Computed values

YPdTl (P-62m, no. 189), r2SCAN-relaxed structure by HSE06 + Boltzmann transport with a constant relaxation time (remark: the same calculation in r2SCAN missed its lab check on Hall coefficients for a constant mean free path; a component's sign depends on the scattering that is assumed; so anisotropic that a polycrystal's value can lie far from the mean) → ordinary low-field Hall coefficient R_H for B ∥ a at 295 K (negative for electrons) 1.82 ×10⁻¹⁰ m³/C, low-field ordinary Hall coefficient R_H at 295 K for B ∥ c 15.7 ×10⁻¹⁰ m³/C, orientation-averaged normal Hall coefficient at 295 K (low field, negative for n-type conduction) 6.46 ×10⁻¹⁰ m³/C
clean α-Al2O3(0001) surface, ordered monolayer of the carboxylic acid C3H6O2 (R-COOH → RCOO* + H*, R = ethyl, H* on a surface anion), 5.11 molecules/nm², 1 per cell by rev-vdW-DF2 (remark: not checked against measurements) → reaction energy per molecule relative to the uncoated surface and gas-phase molecules (negative = favorable) -2.30 eV, ΔE_rxn per unit area (vs uncoated surface + gas, negative if exothermic) -11.8 eV/nm²